{"compound": "cubic MnNi3S4", "space_group": "P-43m", "system": "biaxially strained by -1.5% in the (110) plane", "method": "PET-OMat-S (machine-learned potential)", "wavenumber of the lowest-lying optical phonon at the Brillouin zone centre (negative if imaginary) [cm^-1]": 108.8}
{"compound": "rhombohedral CsRb2CeCl6", "space_group": "R3", "method": "r²SCAN", "wavenumber of the lowest-lying optical phonon at the Brillouin zone centre (negative if imaginary) [cm^-1]": 42.10}
{"compound": "rhombohedral ordered Ta0.2Nb0.8", "space_group": "R-3m", "system": "fixed TaMo4 cell", "method": "HSE", "wavenumber of the lowest-lying optical phonon at the Brillouin zone centre (negative if imaginary) [cm^-1]": 132.6}
{"compound": "Mg2Al2Te4Se", "space_group": "P-3m1", "system": "-1% uniaxial strain along [1-100]", "method": "rVV10", "wavenumber of the lowest-lying optical phonon at the Brillouin zone centre (negative if imaginary) [cm^-1]": 27.55}